Computed values

LDA gives Fe2Zr2Sc2SiGe3 (Cm, #8) (remark: doubtful: it includes the strain energy of another functional's geometry) an E_form of -0.84 eV atom⁻¹.
PBEsol predicts that a (010)-oriented surface of Bi3ScSe6 (P21/m, #11) (6.0 Å film) has a theoretical band gap of 0.82 eV.
PBEsol predicts that the point defect Ni_{Mo} (q = 0) in double perovskite NiMoBa2O6 (40-atom cell, from the pure elements) (remark: not the ground state) has a formation energy of 7.60 eV.
r2SCAN gives La5Y3Bi4As2Te2 (Cm) a mean interatomic distance between lanthanum and its 6 nearest neighbouring atoms of 3.204 Å and a mean interatomic distance between yttrium and its 6 nearest neighbouring atoms of 3.171 Å.
r2SCAN predicts that the point defect Se_{Te} (q = 0) (site 1 of 4) in ZrHfSe2Te2 (Pm, #6) (24-atom cell) has a mean density of states in a window of roughly ±0.4 eV centred on E_F of 0.144 states/eV per atom.
HSEsol predicts that a (110)-oriented surface of aluminium niobate (AlNbO4) (C2/c, #15) (8.6 Å film) has a theoretical band gap of 3.83 eV.
rev-vdW-DF2 predicts that Ag2Pt7 (P-31m, #162) has a mean density of states in a window of roughly ±0.2 eV centred on E_F of 1.175 states/eV per atom.
PBEsol gives Cu2MgSiTeS3 (Pmn21, #31) a ΔH_mix relative to MgCu2SiS4 (Pmn21) and MgCu2SiTe4 (Pmn21) of 37.82 meV per atom.